Simulation summary

rev-vdW-DF2 predicts that the reaction Ru(Me-amd)2* + O* → Ru(CH3NC(CH3)NCH2)(Me-amd)* + OH* on Ru(0001) (Me-amd: N,N'-dimethylacetamidinate) has a C-H bond length in the transition state (breaking bond) of 1.45 Å, a forming H-O bond distance at the TS of 1.24 Å, a magnitude of the imaginary frequency at the transition state in the rigid-slab approximation of 1396 cm^-1, a net adsorbate charge at the transition state from Bader analysis of -1.51 e and a zero-point vibrational energy correction to the forward reaction barrier of -0.15 eV.